First-principles data

Crystal; Space group; System; Theory; Result
Ag2CuSbSe4; I-42m; -; r2SCAN; N(E) within ~0.4 eV of E_F 0.285 states/eV per atom
AuCu2Sn3; P-3m1; -; optB88-vdW; N(E) within ~0.4 eV of E_F 0.325 states/eV per atom
Hf3Zn2; P4/mmm; (101) surface, 9.5 Å film; r2SCAN; E_vac − E_F 4.0 eV
HfS6SnTi; Cm, no. 8; sheet, thickness of 2 layers; TASK; m_e* 0.60 m_e